Computed values

tetragonal Cu2CdSiSe4 (I-42m) by GGA-PBEsol => average volume per atom 21.9 Å3/atom
cubic hafnium tin oxide Hf3SnO8 (P-43m) by GGA-PBEsol => average volume per atom 11.0 Å3/atom
NiAg2In (I4/mmm), on the lattice of AuAg2In by HISS => density of states within about 0.2 eV of the Fermi energy 0.282 states/eV per atom, spin polarisation in the vicinity of the Fermi level -5.48 %, max. atomic spin moment ms 0.989 Bohr magnetons
cubic PbSiO3 (Pm-3m), -1.5% biaxial strain parallel to (001) by LC-ωPBE => computed direct band gap 8.659 eV
tetragonal Rb2SeBr4 (I4/mmm) by PBEsol+D3(BJ) => reciprocal of the direction-averaged inverse hole effective mass 5.152 m0
orthorhombic scandium zirconium nitride Sc3ZrN4 (Cmmm) by GGA-PBEsol => density of states within about 0.2 eV of the Fermi energy 0.146 states/eV per atom
monoclinic ordered Sc0.5In0.25Ga0.25N (P2/m), +1.6% biaxial strain parallel to (001) by r²SCAN => computed energy gap 1.85 eV
PdCd2 (P-3m1) by DFT-LDA => elastic modulus C13 88.47 GPa, elastic modulus C33 189.8 GPa, elastic modulus C44 21.43 GPa, VRH Poisson's ratio 0.411, speed of sound (longitudinal, polycrystalline) 3.567 km/s, polycrystalline shear wave velocity 1.385 km/s
Mg2ZnCdPt2O8 (Imm2) by r²SCAN => ε(0) 9.8
rhombohedral ordered Hg0.8Zn0.2S0.8Se0.2 (R3m) by r2SCAN+rVV10 => formation enthalpy -0.37 eV atom⁻¹
tetragonal HfBi2 intermetallic (P4/nmm) by HSE => average volume per atom 26.8 Å3/atom
monoclinic In3Ag3Te5Se (Cm) by optB88-vdW => density of states within about 0.4 eV of the Fermi energy 0.467 states/eV per atom
monoclinic Al2Cs2P2S (C2/m), -2% biaxial strain parallel to (001) by r²SCAN => computed energy gap 2.15 eV
rhombohedral Rh3InSrBaO8 (R3m) by HSE => ρ 6.306 g/cm3, average nearest-neighbor distance ⟨dNN⟩ 2.119 Å, a 6.296 Å, lattice parameter c 17.87 Å, average distance between Sr and its 4 nearest neighbours 2.419 Å, average distance between Ba and its 4 nearest neighbours 2.606 Å
trigonal zirconium titanium tin sulfide ZrTiSnS6 (P3m1) by rVV10 (remark: doubtful) => electron effective mass 0.88 m0
triclinic calcium vanadium oxide Ca2V2O7 (P-1), -1% biaxial strain parallel to (001) by r²SCAN => maximum first-shell bond length around oxygen 1.873 Å, strain perpendicular to the (001) plane 0.671 %
HfSnO4 (Cmmm) by HSE => computed direct band gap 4.171 eV
tetragonal Rh6CuNiAl4 intermetallic (I4/mmm), -2.25% biaxial strain parallel to (100) by r²SCAN => net spin moment 0.16 Bohr magnetons per atom
trigonal Ba3SSe2 (P-3m1) by PET-MAD-S 1.6 (machine-learned potential) => lowest ω_opt(Γ) (< 0 if imaginary) 60.20 1/cm, average κL at 300 K 4.721 W/(m·K), 300 K lattice thermal conductivity (LTC) transverse to the c axis 4.823 W/(m·K), c-axis lattice thermal conductivity at 300 K 4.518 W/(m·K), orientation-averaged phonon thermal conductivity at 300 K for isotopically pure material 4.780 W/(m·K)
tetragonal Al2AgAsSe2 (I-4m2) by optB88-vdW => formation enthalpy -0.64 eV atom⁻¹
orthorhombic indium zinc rhodium oxide InZnRhO4 (Imma) by r2SCAN+rVV10 => average volume per atom 11.7 Å3/atom
tetragonal indium gallium arsenide InGa5As6 (P-4m2) by r²SCAN => formation enthalpy -0.44 eV atom⁻¹
monoclinic Zn2Cd2Mg2Te5Se (C2) by r²SCAN => computed energy gap 1.67 eV
monoclinic scandium aluminum oxide ScAlO3 (P21/m), +3% biaxial strain parallel to (100) by SCAN0 => computed energy gap 7.48 eV